DFT results

AgBiSeS in Pmn21 by r2SCAN+D4 -> density 7.48 g/cc